First-principles data

| formula | symmetry | system | functional | remark | net spin on the atom (in its Voronoi cell) [electrons] |
|---|---|---|---|---|---|
| polar orthorhombic hafnium oxide | Pca21 | Si replacing Hf paired with Si replacing Hf (Si_Hf–Si_Hf), charge +1, spin 1/2, about C1 symmetry, nucleus: Hf with 7 O at 2.03 to 2.29 Å, 3.71 Å from the atom with the most spin | r2SCAN on HSE06 geometries | a lower, rearranged state exists; the electron may be partly the host's own | -0.002 |